LAK on r2SCAN geometries gives a Ga atom (bonded to 4 O; 2.40 Å from the defect) at interstitial H (charge -1; as a hydroxyl; nearest metals Ga at 2.4 Å, Ga at 2.4 Å, Zn at 2.6 Å, Zn at 3.1 Å and Zn at 3.1 Å) in am-InGaZnO₄ (remark: such values missed their lab check; a learned potential made the glass; metals trap two of the electrons, and in HSE06 such forms are almost never as stable as charge +1; includes a lasting rearrangement of the glass) a quadrupole interaction constant C_Q of the ⁷¹Ga nucleus of 19.8 MHz. DFT (r2SCAN) predicts that a Ga atom (bonded to 4 O at 1.82 to 2.00 Å) in am-Ga₂O₃ (defect-free, quenched sample 4) (remark: such values missed their lab check; a learned potential made the glass) has a quadrupole interaction constant C_Q of the ⁷¹Ga nucleus of 25.8 MHz and a quadrupolar asymmetry of 0.50.